DFT results

r2SCAN predicts that lanthanum niobate (LaNbO4) (P-4m2) (remark: doubtful) has an electron band mass of 0.73 mₑ.

PBE gives Au2BiSbS4 (Cc) (+1% [001] uniaxial strain) (remark: doubtful) an electron band mass of 0.86 mₑ.

PBE+D3(BJ) predicts that beta-lead(II) oxide ([001], [100] shear strain component = +2.25%) has an electron band mass of 0.31 mₑ.

PBEsol gives Rb2InScSe4 (rubidium indium scandium selenide) (I-42m) an electron band mass of 0.53 mₑ.